DFT results

Compound & Symmetry & System & Method & Remark & Result \\
\hline
orthorhombic Ag$_2$GeS$_2$Te & #44 & - & PBEsol & without LO-TO splitting & top optical phonon 379 cm-1 \\
orthorhombic Ag$_3$GeS$_4$ & #31 & - & r2SCAN & - & lattice constant a 7.790 Å; lattice constant b 6.885 Å; lattice constant c 6.661 Å \\
Li5CuO4 & C2/m & (100) surface, 8.9 Å film & TPSS & doubtful: it includes the strain energy of another functional's geometry & surface energy 1.5 J/m2 \\
Mg2Cu4SiGeS6Se2 & Cm & - & SCAN0 & doubtful: it includes the strain energy of another functional's geometry & energy of mixing from MgCu2SiS3Se and MgCu2GeS3Se in the Cm structure 0.632 meV/atom \\
orthorhombic Fe$_4$PtPd$_3$ & #65 & Vac$_\text{Pt}^{0}$ center, 32-atom cell, from the pure elements & BEEF-vdW & doubtful: it includes the strain energy of another functional's geometry & defect formation energy 2.0 eV \\
Sc2Au3In & P-3m1 & (10-10) surface, 8.2 Å film & mBEEF & doubtful: it includes the strain energy of another functional's geometry & surface energy 1.1 J/m2 \\
orthorhombic Co$_4$NiAg$_3$ & #65 & - & N12 & doubtful: the cell and its end members may not have kept one structure & energy of mixing from Ni5Ag3 and Co5Ag3 in the Cmmm structure 18.94 meV/atom \\
tetragonal Zr$_4$NiCu & #97 & Nb$_\text{Zr}$ center, 1 in 16 & HISS & doubtful: the cells may differ in a second way, such as a distortion that only some of them made, so their differences needn't come from the stated change & density of states within about 0.4 eV of the Fermi level 0.736 states/eV per atom \\
rhombohedral Ba$_2$IrNiZn$_6$(11$\bar{2}$0) & #166 & 9.9 Å film & PET-OMat-S (machine-learned potential) & - & surface energy 0.8 J/m2 \\
triclinic Sr$_2$Ca$_3$IrPd & #2 & - & r²SCAN+D3(BJ)+SOC & doubtful: it includes the strain energy of another functional's geometry & energy of formation -0.3 eV/atom \\
monoclinic Y$_3$Ag$_3$Ga$_8$ & #12 & Sc$_\text{Y}$ center (17-fold site), 1 in 6 & PBEsol & - & density of states within about 0.4 eV of the Fermi level 0.306 states/eV per atom \\
monoclinic V$_5$Ru$_2$(1 0 0) & #12 & 13.9 Å film & r2SCAN & - & work function 4.0 eV \\